Crystal	Symmetry	Case	Method	Result
tetragonal MnFe₆Co	P4/mmm, No. 123	P4/mmm order with 0% unlike pairs	r²SCAN+rVV10	N(E) within ~0.4 eV of EF 0.721 states/eV per atom; spin polarisation near the Fermi level -30.34 %; largest local magnetic moment (spin contribution) 2.891 μ_B
monoclinic NbMoTe₄	P2₁/m, No. 11	-	rVV10	N(E) within ~0.4 eV of EF 0.515 states/eV per atom